DFT results

| Compound | Theory | Remark | Segregation energy relative to the same defect in bulk CoSi$_2$ (negative = favourable) [eV] |
|---|---|---|---|
| diffusion of the pair of substitutional C and a vacancy on Si sites along the Σ5 (310)[001] symmetric tilt grain boundary in fluorite CoSi2 | DFT-PBEsol | not checked against measurements; not relaxed in its magnetic state | -2.60 |